First-principles data

| formula | symmetry | theory | modulus of rigidity [GPa] | elastic modulus [GPa] |
|---|---|---|---|---|
| Li4Sn3V5O16 | P1 | r2SCAN+U+rVV10 | 65 | 170 |
| orthorhombic Ba2Ni3N2 | Aea2 | r²SCAN | 26 | 71 |